[r²SCAN] MgAgSb (space group P4/nmm): mass per unit volume = 6.15 g cm⁻³, energy relative to competing phases = 118 meV/atom, cohesive energy (E_coh) = 2.54 eV/atom, density of states at the Fermi level = 0.44 per eV per atom
[GGA-PBEsol] aluminium fluoride (space group P42/mnm): mass per unit volume = 3.32 g cm⁻³ [observed: AlF3 (R-3c): density = 3.07 g/cm³ (288 to 298 K)]
[r²SCAN+D4] selenium oxybromide (space group P21): mass per unit volume = 3.71 g cm⁻³, energy relative to competing phases = 29 meV/atom [observed: density = 3.5 g/cm³ (monoclinic)]
[r²SCAN] Li6Mn2O5 (space group C2): mass per unit volume = 3.10 g cm⁻³, cohesive energy (E_coh) = 4.26 eV/atom
[r²SCAN+U] Cs2CoF6 (space group Fm-3m): mass per unit volume = 4.13 g cm⁻³, energy relative to competing phases = -69 meV/atom
[r²SCAN] KNaZnO2 (space group C2/c): mass per unit volume = 3.55 g cm⁻³, energy relative to competing phases = -13 meV/atom, cohesive energy (E_coh) = 3.34 eV/atom
[r²SCAN+rVV10] RbI2Cl (space group P213): mass per unit volume = 3.96 g cm⁻³, cohesive energy (E_coh) = 2.36 eV/atom
[r²SCAN+U] CuZnTi2O6 (space group Pc): mass per unit volume = 5.20 g cm⁻³
[r²SCAN] Ta4Ir3Pd (space group P4/mmm): mass per unit volume = 18.40 g cm⁻³, energy relative to competing phases = 35 meV/atom, cohesive energy (E_coh) = 7.73 eV/atom, density of states at the Fermi level = 0.66 per eV per atom
[r²SCAN] La2Y3Pt2In4 (space group Pbam): mass per unit volume = 8.11 g cm⁻³, energy relative to competing phases = 8 meV/atom, cohesive energy (E_coh) = 4.67 eV/atom, density of states at the Fermi level = 0.51 per eV per atom
[LAK] Si (space group P43212): mass per unit volume = 2.49 g cm⁻³, energy relative to competing phases = 284 meV/atom [observed: Si (cubic, Fd-3m): density = 2300 kg/m³]
[r²SCAN] KZnP (space group P63/mmc): mass per unit volume = 3.10 g cm⁻³, cohesive energy (E_coh) = 2.50 eV/atom
[r²SCAN] UFeSi2 (space group Pnma): mass per unit volume = 8.93 g cm⁻³, cohesive energy (E_coh) = 5.31 eV/atom, density of states at the Fermi level = 0.29 per eV per atom
[r²SCAN+rVV10] hexagonal ZIS (space group P63mc): mass per unit volume = 4.42 g cm⁻³, energy relative to competing phases = 79 meV/atom, cohesive energy (E_coh) = 3.51 eV/atom [observed: ZnIn2S4 (layered hexagonal): density = 4.38 g/cm³]
[r²SCAN+U] NaMnGa2O5 (space group C2/m): mass per unit volume = 4.97 g cm⁻³, energy relative to competing phases = 20 meV/atom
[r²SCAN+U] iron(II) titanate (space group P1): mass per unit volume = 4.75 g cm⁻³ [observed: FeTiO3 (ilmenite, R-3): density = 4.7 g/cm³ (specific gravity)]
[r²SCAN] K2Mn4GeS3 (space group Amm2): mass per unit volume = 3.44 g cm⁻³, energy relative to competing phases = 82 meV/atom, cohesive energy (E_coh) = 3.63 eV/atom
[r²SCAN+rVV10] hydrogen chloride phase III: mass per unit volume = 1.68 g cm⁻³, energy relative to competing phases = -526 meV/atom, cohesive energy (E_coh) = 2.46 eV/atom [observed: density = 1.56 g/cm³ (solid, corrected to 0 K)]
[GGA-PBE] TiNbCo (space group Fmmm): mass per unit volume = 7.29 g cm⁻³, energy relative to competing phases = 44 meV/atom, cohesive energy (E_coh) = 5.99 eV/atom, density of states at the Fermi level = 1.31 per eV per atom
[r²SCAN] SrLu2BeO5 (space group I4/mcm): mass per unit volume = 8.64 g cm⁻³, energy relative to competing phases = 26 meV/atom, cohesive energy (E_coh) = 6.62 eV/atom
[r²SCAN+U] K2MnPdF6 (space group P4/mmm): mass per unit volume = 3.82 g cm⁻³
[r²SCAN] Rb4Au2O (space group I4/mmm): mass per unit volume = 4.82 g cm⁻³, cohesive energy (E_coh) = 2.43 eV/atom
[r²SCAN+U] α-quartz-type ferric phosphate: mass per unit volume = 3.02 g cm⁻³ [observed: density = 3.02 g/cm³ (α, trigonal)]
[r²SCAN] MnIr4Zn2Sn (space group P4/mmm): mass per unit volume = 15.42 g cm⁻³, cohesive energy (E_coh) = 5.02 eV/atom, density of states at the Fermi level = 0.37 per eV per atom
[r²SCAN+U+rVV10] FeWCl6 (space group Cc): mass per unit volume = 3.97 g cm⁻³, energy relative to competing phases = 18 meV/atom
[GGA-PBEsol] Sc2Co6Zn11 (space group Cm): mass per unit volume = 7.56 g cm⁻³, density of states at the Fermi level = 0.84 per eV per atom
[GGA-PBE] Hf2Ir5Cu (space group I4/mmm): mass per unit volume = 18.56 g cm⁻³, cohesive energy (E_coh) = 7.29 eV/atom, density of states at the Fermi level = 0.88 per eV per atom
[GGA-PBE] KNa5O3 (space group P21/m): mass per unit volume = 2.34 g cm⁻³, cohesive energy (E_coh) = 2.88 eV/atom
[r²SCAN] CeFe2GeC (space group Cmcm): mass per unit volume = 7.52 g cm⁻³, energy relative to competing phases = 12 meV/atom, cohesive energy (E_coh) = 5.29 eV/atom, density of states at the Fermi level = 0.18 per eV per atom
[rev-vdW-DF2] octaiodotrisilane (space group C2): mass per unit volume = 4.25 g cm⁻³, energy relative to competing phases = 168 meV/atom
[r²SCAN] La4Pt2Cd2As5 (space group R-3m): mass per unit volume = 7.99 g cm⁻³, energy relative to competing phases = 54 meV/atom, cohesive energy (E_coh) = 4.61 eV/atom, density of states at the Fermi level = 0.45 per eV per atom
[r²SCAN] Na2La2HgO5 (space group R-3m): mass per unit volume = 5.81 g cm⁻³, energy relative to competing phases = 44 meV/atom, cohesive energy (E_coh) = 4.87 eV/atom